Within VASP (PBEsol, Makov-Payne), Al48N48 containing oxygen as an impurity is found to have a (+/−) transition level depth of 0.0798 eV and a photoionization energy of 1.75 eV.